Crystal; Space group; Case; Method; Remark; Result
monoclinic Ca2LaBiO6; No. 12; -; r2SCANh; -; computed smallest direct gap 3.080 eV
hexagonal Mo3VS8; No. 187; at 4.5 gigapascals; SOGGA11; doubtful: the run may have ended in a false, metastable or unconverged electronic or spin state; net magnetization 0.0 Bohr magnetons per atom
BaRh2Sn; P63/mmc; -3% biaxial strain in the (10-10) plane, other dimensions held; DFT-r2SCAN; -; "mean nearest-neighbor separation 2.772 Å; distance from barium to the closest atom in its first coordination shell 3.201 Å; maximum distance from Ba to its first-shell neighbors 3.201 Å"
rhombohedral MnNiF6; No. 148; -; MACE-MPA-0 (machine-learned potential); -; "G_H 42.24 GPa; VRH-averaged elastic modulus E 89.11 GPa; elastic modulus C11 78.05 GPa; elastic modulus C12 -17.16 GPa; elastic modulus C13 25.46 GPa; elastic modulus C33 105.3 GPa"
calcium-ferrite-type CaV2O4; -; -; DFT-PBEsol; -; ΔE_f -2.6 eV atom⁻¹
cubic RaCaScPO6; No. 216; fixed RaCaScSbO6 cell; DFT-HSE06; -; computed smallest direct gap 4.491 eV
Y6Sc2CN; P4/mmm; -; DFT-r2SCAN; -; "crystallographic density D_x 4.389 g/cm3; mean nearest-neighbor separation 2.672 Å; lattice constant a 4.981 Å; lattice parameter c 9.905 Å; mean Sc-site bond distance (CN = 12) 3.515 Å"
trigonal SnY4S7; No. 164; at 0.5 gigapascals; r2SCAN+rVV10; -; change in cell volume -1.387 %